Calculated properties

compound	space group	system	method	remark	result
Ga6AlN2As5	#8	uniaxial [010] strain of -3.6%, laterally clamped	r²SCAN	-	energy relative to the unstrained cell 13.84 meV/atom; uniaxial stress, positive in tension -6.762 GPa
orthorhombic CrB	-	+1.5% shear, axes [001] and [100]	PET-OMat-S (machine-learned potential)	-	energy relative to the unstrained cell 1.502 meV/atom; shear stress 3.936 GPa
3R-AgAlO2	-	uniaxial [1-100] strain of -2.4%, laterally clamped	r²SCAN	-	energy relative to the unstrained cell 7.006 meV/atom; uniaxial stress, positive in tension -8.360 GPa
Ti5Co4Al	#123	biaxially strained by -3% in the (110) plane, cell otherwise fixed	EAM (force field)	doubtful: it relaxed to a cell whose proportions differ from the given one's by over 8%	energy relative to the unstrained cell 25.39 meV/atom; mean in-plane stress, positive in tension -9.893 GPa